Calculated properties

the reaction Mo(PhMe)2(g) + 14 H2O2(g) → Mo(s) + 14 CO2(g) + 22 H2(g) by ωB97M-V with measured sublimation enthalpies (remark: this method missed its lab check) → heat of reaction at 298 K (ΔH) -39.24 eV